Computed values

[PBEsol ΔSCF on r²SCAN geometries] SeZn, vacancy–Li complex (V_Zn–Li_Zn), charge -1, atom: Zn with 3 Se at 2.37 to 2.40 Å, 4.4 Å from the defect (remark: such values missed their lab check, which had only other elements): core-level Zn 2p binding-energy shift (relative to the perfect crystal) = 0.32 eV
[r²SCAN ΔSCF] amorphous multicomponent oxide with In, Ga and Zn cations in a mole ratio of 1:4:1, Zn atom (neighbours O at 1.90, 1.96, 1.98 and 2.10 Å; nearest metal Ga at 2.89 Å; 2.66 Å from the defect) at an O vacancy (charge +2; the missing O was bonded to 2 Ga and 1 Zn; nearest metals Ga at 1.6 Å, Ga at 2.4 Å, Zn at 2.7 Å, Ga at 3.0 Å and Ga at 3.5 Å) (remark: not checked against measurements; a learned potential made the glass; includes a lasting rearrangement of the glass; without the cell's charged background, about 0.2 eV higher per unit of positive charge): core-level Zn 2p binding-energy shift (relative to its element's mean in the defect-free film) = 0.72 eV
[LAK ΔSCF on r²SCAN geometries] amorphous ternary oxide containing indium and zinc in a mole ratio of 2 to 1, Zn atom (neighbours O at 2.00, 2.01, 2.13 and 2.32 Å; H at 1.74 Å; nearest metal In at 3.11 Å; 1.74 Å from the defect) at an O vacancy with one H 3.3 Å away (charge -1; as H on metal; the missing O was bonded to 3 In and 1 Zn; the metals nearest to the vacant site are In at 1.8 Å, In at 1.9 Å, In at 2.0 Å, In at 3.4 Å and In at 3.5 Å) (remark: not checked against measurements; a learned potential made the glass; metals trap two of the electrons, and in HSE06 such forms are almost never as stable as charge +1; without the cell's charged background, about 0.2 eV higher per unit of positive charge): core-level Zn 2p binding-energy shift (relative to its element's mean in the defect-free film) = 0.26 eV
[r²SCAN ΔSCF] amorphous ternary oxide containing gallium and zinc in a mole ratio of 1 to 2, Zn atom (with a share of the trapped electrons; neighbours O at 1.98, 2.10 and 2.16 Å; nearest metal Zn at 2.37 Å; 3.68 Å from the defect) at interstitial H (charge -1; as a hydroxyl; nearest metals Ga at 2.3 Å, Zn at 2.4 Å, Ga at 2.6 Å, Ga at 2.7 Å and Zn at 2.8 Å) (remark: not checked against measurements; a learned potential made the glass; it may ionize in a larger cell; metals trap two of the electrons, and in HSE06 such forms are almost never as stable as charge +1; without the cell's charged background, about 0.2 eV higher per unit of positive charge): core-level Zn 2p binding-energy shift (relative to its element's mean in the defect-free film) = -0.69 eV
[HSE06 ΔSCF on r²SCAN geometries] amorphous ternary oxide containing gallium and zinc in a mole ratio of 1 to 5, Zn atom (neighbours O at 1.92 and 2.05 Å; H at 1.77 Å; nearest metal Zn at 2.35 Å; 1.53 Å from the defect) at an O vacancy with one H 2.6 Å away (charge -1; as H on metal; the missing O was bonded to 1 Ga and 2 Zn; the metals nearest to the vacant site are Zn at 1.4 Å, Zn at 1.5 Å, Zn at 1.8 Å, Ga at 2.5 Å and Zn at 2.9 Å) (remark: not checked against measurements; a learned potential made the glass; it may ionize in a larger cell; metals trap two of the electrons, and in HSE06 such forms are almost never as stable as charge +1; without the cell's charged background, about 0.2 eV higher per unit of positive charge): core-level Zn 2p binding-energy shift (relative to its element's mean in the defect-free film) = 0.39 eV
[HSE06 ΔSCF on r²SCAN geometries] amorphous multicomponent oxide with In, Ga and Zn cations in a mole ratio of 2:1:3, Zn atom (neighbours O at 1.99, 2.01 and 2.06 Å; H at 1.56 Å; nearest metal Zn at 3.03 Å; 1.56 Å from the defect) at an O vacancy holding two H (charge 0; as two H on metals; the missing O was bonded to 3 In and 1 Zn; nearest metals In at 2.0 Å, In at 2.1 Å, Zn at 2.5 Å, In at 2.6 Å and Zn at 3.2 Å) (remark: not checked against measurements; a learned potential made the glass): core-level Zn 2p binding-energy shift (relative to its element's mean in the defect-free film) = -0.22 eV
[LAK ΔSCF on r²SCAN geometries] amorphous multicomponent oxide with In, Ga and Zn cations in a mole ratio of 4:1:1, random atom, pristine structure (remark: not checked against measurements; a learned potential made the glass): core-level Zn 2p binding-energy shift (relative to its element's mean in the defect-free film, mean over 14 sites) = -0.08 eV, core-level Zn 2p binding-energy shift (relative to its element's mean in the defect-free film, lowest of 14 sites) = -0.35 eV, core-level Zn 2p binding-energy shift (relative to its element's mean in the defect-free film, highest of 14 sites) = 0.29 eV, scatter (1σ) of the core-level Zn 2p binding-energy shift (over 14 sites) = 0.22 eV, core-level Zn 2p binding-energy shift (relative to its element's mean in the defect-free film, mean over the 8 sites where it's bonded to 4 O) = -0.01 eV, core-level Zn 2p binding-energy shift (relative to its element's mean in the defect-free film, mean over the 6 sites where it's bonded to 5 O) = -0.17 eV
[HSE06 ΔSCF] amorphous Al2O3 on amorphous InGaZn4O7, Zn atom (bonded to 4 O at 1.94 to 2.14 Å; 2.8 Å from the defect's centre; 0.4 Å into the amorphous InGaZn4O7 from the interface) at an O vacancy with added F (charge +1; 1.0 Å into the amorphous InGaZn4O7 from the interface) in a stack (remark: atoms' shifts narrowly missed their lab check; one small model of the interface; includes a wider rearrangement of the stack): core-level Zn 2p binding-energy shift (relative to the same atom without the defect) = 0.84 eV
[LAK ΔSCF on r²SCAN geometries] amorphous InGaZnO4 quenched at 3 K/ps, Zn atom (neighbours O at 2.02, 2.04, 2.14 and 2.38 Å; H at 1.65 Å; nearest metal Ga at 2.82 Å; 1.65 Å from the defect) at an O vacancy with one H 2.3 Å away (charge -1; as H on metal; the missing O was bonded to 2 In and 1 Ga; the metals nearest to the vacant site are Ga at 1.4 Å, In at 1.8 Å, In at 2.2 Å, Ga at 3.3 Å and Zn at 3.5 Å) (remark: not checked against measurements; a learned potential made the glass; metals trap two of the electrons, and in HSE06 such forms are almost never as stable as charge +1; without the cell's charged background, about 0.2 eV higher per unit of positive charge): core-level Zn 2p binding-energy shift (relative to its element's mean in the defect-free film) = -0.02 eV
[r²SCAN ΔSCF] amorphous ternary oxide containing indium and zinc in a mole ratio of 5 to 1, Zn atom (neighbours O at 1.85, 1.91 and 1.94 Å; nearest metal Zn at 3.28 Å; 2.68 Å from the defect) at an O vacancy (charge +2; the missing O was bonded to 3 In and 1 Zn; nearest metals In at 2.2 Å, In at 2.3 Å, Zn at 2.7 Å, In at 2.7 Å and In at 3.4 Å) (remark: not checked against measurements; a learned potential made the glass; without the cell's charged background, about 0.2 eV higher per unit of positive charge): core-level Zn 2p binding-energy shift (relative to its element's mean in the defect-free film) = 0.53 eV
[r²SCAN ΔSCF] amorphous In-Ga-Zn oxide (In:Ga:Zn = 2:1:1), nearest metal to an H on metal at an O vacancy holding one H (charge +1) (remark: not checked against measurements; a learned potential made the glass; without the cell's charged background, about 0.2 eV higher per unit of positive charge; some sites include a lasting rearrangement of the glass): core-level Zn 2p binding-energy shift (relative to its element's mean in the defect-free film, lowest of 7 sites where that is Zn) = 0.18 eV, core-level Zn 2p binding-energy shift (relative to its element's mean in the defect-free film, highest of 7 sites where that is Zn) = 0.83 eV, core-level Zn 2p binding-energy shift (relative to its element's mean in the defect-free film, mean over the 4 sites where it's bonded to 3 O and 1 H) = 0.45 eV, core-level Zn 2p binding-energy shift (relative to its element's mean in the defect-free film, mean over the 3 sites where it's bonded to 4 O and 1 H) = 0.38 eV
[r²SCAN ΔSCF] amorphous In-Ga-Zn oxide (In:Ga:Zn = 3:1:1), Zn atom (neighbours O at 1.90, 1.92 and 2.04 Å; H at 1.76 Å; nearest metal In at 3.03 Å; 1.71 Å from the defect) at an O vacancy holding one H (charge +1; as H on metal; the missing O was bonded to 2 In and 2 Zn; nearest metals Zn at 1.7 Å, Zn at 1.8 Å, In at 2.5 Å, In at 2.7 Å and Zn at 3.6 Å) (remark: not checked against measurements; a learned potential made the glass; without the cell's charged background, about 0.2 eV higher per unit of positive charge): core-level Zn 2p binding-energy shift (relative to its element's mean in the defect-free film) = 0.62 eV